formula	symmetry	functional	valence-band spin splitting [meV]	valence-band linear Rashba/Dresselhaus spin-splitting coefficient [eV Å]	spin splitting ΔCB [meV]	linear spin-splitting coefficient of the conduction band [eV Å]
K3 La1 O8 P2	No. 11	r2SCAN + spin-orbit coupling	0.00	0.00	0.00	0.00